Calculated properties

We ran HSE06 ΔSCF on r2SCAN+rVV10 geometries on a surface Hf atom (bonded to 6 O and H; 1.0 Å below the adsorbate-free surface's top heavy atom) beside reacted SiH3(NiPr2) (split into C6H16NSi (on Hf and O) and H (on Hf)) on clean monoclinic HfO2(001) surface (at a coverage of 0.95/nm²) (remark: its lab check passed, but had no case like this; the surface is metastable, as it has a lower form; its calibration, in a metal, may not carry over; other products may be lower; less sure for a transition metal in a compound) and found that its E_B(Hf 4f7/2) (adsorbate-free surface E_vac = 0, calibrated to one experimental line) is 21.87 eV.